Calculated properties

[DFT (r2SCAN)] Pd5Zn2P (Pbam): density = 10.10 g/cm³, energy above competing phases = 25 meV/atom, cohesive energy = 3.88 eV/atom, states at Fermi level = 0.32 per eV per atom
[DFT (r2SCAN)] Si54O (R-3m), no spin: density = 2.31 g/cm³, cohesive energy = 4.68 eV/atom